r²SCAN run on Fe3SnGe(01-12) slab (R-3m), FeGe termination above 2 Fe finished: surface energy = 1.25 J m-2
r2SCAN+rVV10 run on Ge3AsP2 (C2/m) finished: area-normalized exfoliation energy = 18.5 meV/Å^2, layer exfoliation energy (ΔE_exf) = 61 meV per atom, monolayer ionization potential = 5.83 eV, monolayer electron affinity χ = 3.86 eV
r2SCAN with HSE06 band edges run on Tb2Ti2O5S2 (I4/mmm), F_O, Wyckoff site 8g, x = 0, y = 0.5, z = 0.1, growth conditions minimizing the defect's E_form (remark: further charges may be stable) finished: E_form (EF at midgap) = -0.16 eV
r2SCAN+U run on MnGeO4 (Cmmm), (100) surface, ending in O over MnGeO2 finished: theoretical band gap energy at the crystal face = 0.28 eV